ion-pair production in the gas phase (e + CO2 → CO⁺ + O⁻ + e) | ωB97M-V//ωB97X-D3(BJ) (remark: not checked against measurements) | thermodynamic threshold (T = 0 K) 18.18 eV
electron-attachment-induced dissociation of gaseous HfF into F⁻ and a neutral hafnium atom | ωB97M-V//ωB97X-D3(BJ) (remark: not checked against measurements; an atom's spin-orbit lowering may be too small) | thermodynamic threshold (T = 0 K) 3.53 eV
gas-phase dissociative ionization e⁻ + AcOnBu → CH3CH2CH2CH2OCO⁺ + CH3 + 2 e⁻, parent molecule: butyl acetate | PBE0-D3(BJ)//ωB97X-D3(BJ) | thermodynamic threshold (T = 0 K) 10.83 eV
gas-phase dissociative ionization e⁻ + ZnEt(iBu) → Zn(iBu) + C2H5⁺ + 2 e⁻ | ωB97M-V//ωB97X-D3(BJ) (remark: not checked against measurements) | thermodynamic threshold (T = 0 K) 10.84 eV
dissociative ionization of gas-phase HfCl3Br by electron impact to give HfCl2Br⁺ + Cl + 2e⁻ | CCSD(T)//ωB97X-D3(BJ) (remark: not checked against measurements) | thermodynamic threshold (T = 0 K) 12.93 eV
the gas-phase ion-pair formation e⁻ + SiF2BrI → SiF2I⁺ + Br⁻ + e⁻ | ωB97M-V//ωB97X-D3(BJ) (remark: not checked against measurements) | thermodynamic threshold (T = 0 K) 8.82 eV
gas-phase dissociative ionization e⁻ + Hf(NMe2)3(OEt) → Hf(NMe2)2(OEt) + NMe2⁺ + 2 e⁻ | r²SCAN-D4//ωB97X-D3(BJ) (remark: not checked against measurements; a ground state's spin is unsure; the ion is taken intact, though it has a lower isomer) | thermodynamic threshold (T = 0 K) 12.43 eV
the gas-phase dissociative ionization e⁻ + NEtMe → MeN=CH2 + CH3⁺ + 2 e⁻, parent molecule: ethylmethylaminyl radical | r²SCAN-D4//ωB97X-D3(BJ) (remark: not checked against measurements) | thermodynamic threshold (T = 0 K) 11.21 eV
the gas-phase dissociative electron attachment e⁻ + Mo(C6H6)2 → Mo(C6H6)⁻ + C6H6 | r²SCAN-D4//ωB97X-D3(BJ) (remark: not checked against measurements) | thermodynamic threshold (T = 0 K) 2.94 eV
Br-loss channel forming TiBr2⁻ in DEA to gaseous TiBr3 | ωB97M-V//ωB97X-D3(BJ) (remark: not checked against measurements; unsure, as CCSD(T) disagrees; a ground state's spin is unsure) | thermodynamic threshold (T = 0 K) 2.14 eV
gas-phase reaction e + MoF4Cl → MoF4 + Cl⁺ + 2e | PBE0-D3(BJ)//ωB97X-D3(BJ) (remark: not checked against measurements) | thermodynamic threshold (T = 0 K) 15.62 eV
electron-induced ion-pair dissociation of gaseous SiF2(OSiH3) into the SiF2⁻ anion and a rearranged SiH3O⁺ cation | r²SCAN-D4//ωB97X-D3(BJ) (remark: not checked against measurements) | thermodynamic threshold (T = 0 K) 9.67 eV
reaction TaO(OH)2(g) + e⁻ → TaO(OH)⁺(g) + OH⁻(g) + e⁻ | PBE0-D3(BJ)//ωB97X-D3(BJ) (remark: not checked against measurements) | thermodynamic threshold (T = 0 K) 11.42 eV
ion-pair production in the gas phase (e + GaCl3(AsH3) → GaCl2(AsH3)⁺ + Cl⁻ + e) | r²SCAN-D4//ωB97X-D3(BJ) (remark: not checked against measurements) | thermodynamic threshold (T = 0 K) 7.53 eV
e + BCl2(OSiH3) → SiH3O + BCl2+ + 2e (dissociative ionization, gas phase) | B2GP-PLYP-D3(BJ)//ωB97X-D3(BJ) (remark: not checked against measurements) | thermodynamic threshold (T = 0 K) 13.73 eV
the gas-phase dissociative electron attachment e⁻ + BH2Br → BH2 + Br⁻ | CCSD(T)//ωB97X-D3(BJ) (remark: not checked against measurements) | thermodynamic threshold (T = 0 K) 1.26 eV
Cl-loss channel forming IrOCl2⁻ in DEA to gaseous IrOCl3 | CCSD(T)//ωB97X-D3(BJ) (remark: not checked against measurements; some of this molecule's thresholds have a large triples correction) | thermodynamic threshold (T = 0 K) -0.74 eV
gas-phase ion-pair formation e⁻ + InMe2(OH2) → InMe(OH2)⁺ + CH3⁻ + e⁻ | CCSD(T)//ωB97X-D3(BJ) (remark: not checked against measurements) | thermodynamic threshold (T = 0 K) 7.88 eV
gas-phase dissociative electron attachment e⁻ + SiMe3(StBu) → SiMe3⁻ + StBu | r²SCAN-D4//ωB97X-D3(BJ) (remark: not checked against measurements) | thermodynamic threshold (T = 0 K) 2.95 eV
dissociative ionization of gas-phase AsH2Cl by electron impact to give AsH2⁺ + Cl + 2e⁻ | B2GP-PLYP-D3(BJ)//ωB97X-D3(BJ) (remark: not checked against measurements) | thermodynamic threshold (T = 0 K) 12.41 eV
gas-phase dissociative attachment (e + Si3H8 → SiH3⁻ + Si2H5) | CCSD(T)//ωB97X-D3(BJ) (remark: not checked against measurements) | thermodynamic threshold (T = 0 K) 1.82 eV
gas-phase ion-pair formation e⁻ + Si(nPr)(OMe)3 → Si(nPr)(OMe)2⁺ + OCH3⁻ + e⁻ | ωB97M-V//ωB97X-D3(BJ) (remark: not checked against measurements) | thermodynamic threshold (T = 0 K) 9.43 eV
e + Y(NH2)2 → NH2 + Y(NH2)+ + 2e (dissociative ionization, gas phase) | CCSD(T)//ωB97X-D3(BJ) (remark: not checked against measurements) | thermodynamic threshold (T = 0 K) 9.72 eV
RuF(CO)3⁻ formation from gaseous RuF(CO)4 by electron-induced dipolar dissociation with loss of CO⁺ | ωB97M-V//ωB97X-D3(BJ) (remark: not checked against measurements) | thermodynamic threshold (T = 0 K) 12.64 eV